Simulation summary

Calculations on the Rh_Ge defect in ordered GeSe0.75S0.25 (P-1) (chemically ordered alloy, 2i lattice site, coordination shell of 1 S and 2 Se with mean radius 2.53 Å) with r2SCAN+rVV10 (remark: this charge state isn't settled) yield a nearest-neighbour Rh–Ge distance, charge state -1 of 2.46 Å and a distance of the Rh atom from the lattice site, charge -1 of 0.93 Å.